Computed values

ordered InSb0.75As0.25 [I-42m]; HSE; computed energy gap: 0.30 eV
AgBi8Ga16S31 [P1]; HSE; computed energy gap: 0.85 eV